We ran r²SCAN+rVV10 on AgCa2Pt [Fm-3m, no. 225] and found that its cell volume per atom is 22 Å³/atom.